Simulation summary

[PET-OMAD-S (machine-learned potential)] Si5C4Ge (space group Cm), +1.6% biaxial strain in the (001) plane: ΔE vs. the undeformed cell = 6.670 meV atom⁻¹, avg. in-plane stress (+ = tension) = 5.482 GPa
[HSE06@PBE] ordered Sn0.125Si0.875C (space group Cm), pressurized to 6 GPa: calculated minimum direct energy gap = 2.591 eV